Simulation summary

potarite (PdHg) in P4/mmm, No. 123, (1 1 0)-oriented surface, 6.3 Å thin film
functional: PBE
density of states within about 0.2 eV of the Fermi energy: 0.260 states/eV per atom

magnesium plumbide (Mg2Pb) in P-3m1, No. 164, (10-10)-oriented surface, 5.9 Å thin film
functional: PBEsol
density of states within about 0.2 eV of the Fermi energy: 0.345 states/eV per atom

hafnium ditelluride (HfTe2) in P-3m1, No. 164, two-dimensional (2D) nanosheet, 1 ML
functional: PBE+D3(BJ)
density of states within about 0.2 eV of the Fermi energy: 0.294 states/eV per atom

TiW3 in C2/m, No. 12, (1 0 0)-oriented surface, 4.5 Å thin film
functional: LDA
density of states within about 0.2 eV of the Fermi energy: 1.440 states/eV per atom

NiCuAl in P3m1, No. 156, (11-20)-oriented surface, 4.0 Å thin film
functional: PBE
density of states within about 0.2 eV of the Fermi energy: 0.971 states/eV per atom

TiNbGe2Si2 in C2, No. 5, (1 0 0)-oriented surface, 6.5 Å thin film
functional: PBEsol
density of states within about 0.2 eV of the Fermi energy: 0.573 states/eV per atom

Ni3Fe in I4/mmm, (100) surface, 3.5 Å film
functional: PBEsol
density of states within about 0.2 eV of the Fermi energy: 1.225 states/eV per atom
spin polarisation of the electronic states near the Fermi level: -67.47 %
maximum site-projected spin moment: 2.968 μ_B

copper (Cu), (1 1 0)-oriented surface, 7.5 Å thin film
functional: PBE
remark: doubtful
density of states within about 0.2 eV of the Fermi energy: 0.326 states/eV per atom

BiPd in P63/mmc, No. 194, (10-10)-oriented surface, 11.2 Å thin film
functional: PW91
density of states within about 0.2 eV of the Fermi energy: 0.691 states/eV per atom

PdNi in R-3m, (11-20) surface, 4.0 Å film
functional: PBE
density of states within about 0.2 eV of the Fermi energy: 1.852 states/eV per atom
spin polarisation of the electronic states near the Fermi level: -76.78 %
maximum site-projected spin moment: 0.949 μ_B

tungsten (W), (1 1 0)-oriented surface, 17.9 Å thin film
functional: PBEsol
density of states within about 0.2 eV of the Fermi energy: 0.601 states/eV per atom

FeNiB2 in P21/m, No. 11, (0 1 0)-oriented surface, 9.1 Å thin film
functional: PBEsol
remark: doubtful
density of states within about 0.2 eV of the Fermi energy: 0.453 states/eV per atom

NiAl4 in I4/m, (110) surface, 13.0 Å film
functional: PBEsol
density of states within about 0.2 eV of the Fermi energy: 0.435 states/eV per atom

RhNiAs in P4/nmm, No. 129
functional: LDA
density of states within about 0.2 eV of the Fermi energy: 0.168 states/eV per atom

Rh3Te4 in C2/m, No. 12, (1 1 0)-oriented surface, 7.6 Å thin film
functional: PBE
density of states within about 0.2 eV of the Fermi energy: 0.604 states/eV per atom

hcp manganese in P63/mmc, No. 194, (0001)-oriented surface, 4.0 Å thin film
functional: PBEsol
remark: doubtful
density of states within about 0.2 eV of the Fermi energy: 1.345 states/eV per atom